- double perovskite LiLa2RuO6, -2.25% biaxial strain in the (010) plane, other dimensions held: PBE magnetic moment 0.30 μB/atom
- ilmenite-type magnesium metastannate [R-3]: PW91 calculated band gap 2.60 eV [experiment: MgSnO3 (phase not stated): optical gap = 3.38 eV (film, direct allowed, spray-deposited from 1:1 Mg:Sn solution, annealed at 500 C, Tauc plot)]
- MgZn2S2Se [P3m1], -3% biaxial strain in the (0001) plane: LAK volume 21.3 Å³/atom
- ScYGaN3 [P3m1]: PET-OMAD-S (machine-learned potential) volume 11.6 Å³/atom
- copper [I4/mmm]: GFN1-xTB (tight binding) (remark: doubtful: the cell is unstable against strain in DFT) elastic constant C11 64.42 GPa, elastic constant C12 78.45 GPa, elastic constant C13 68.25 GPa, elastic constant C33 90.73 GPa, elastic constant C44 29.41 GPa
- D022 VPd3 [I4/mmm]: revPBE magnetic moment 0.18 μB/atom
- Ni3HgO4 [Pm-3n]: PBE density of states within about 0.4 eV of the Fermi level 0.527 states/eV per atom, shear modulus (Hill average) 62.44 GPa, Young's modulus (Hill average) 167.9 GPa, elastic constant C11 275.4 GPa, elastic constant C12 131.4 GPa, elastic constant C44 56.79 GPa
- TiMoCoPt [F-43m]: PET-OMat-S (machine-learned potential) (remark: not the ground state; without LO-TO splitting) highest zone-center phonon 230 cm-1
- GaInY2N4 [P4/mmm]: PET-MAD-S 1.6 (machine-learned potential) volume 13.2 Å³/atom
- GeZrO4 [Cmmm]: PBE electron effective mass 0.38 m_e
- Pb2SnS2Te [Imm2]: PBEsol volume 27.6 Å³/atom
- vanadium nitride [P63/mmc], +0.5% biaxial strain in the (0001) plane: PBEsol density of states within about 0.2 eV of the Fermi level 0.401 states/eV per atom, mean Fermi velocity 2.859 10⁵ m/s, energy relative to the unstrained cell 0.967 meV/atom, mean in-plane stress, positive in tension 3.703 GPa